Simulation summary

SevenNet-l3i5+D3(BJ) (machine-learned potential) gives a 2D slab of Sn3PtS8 (P2/m, #10) (2-layer-thick film) an energy of cleavage of 0.38 J/m².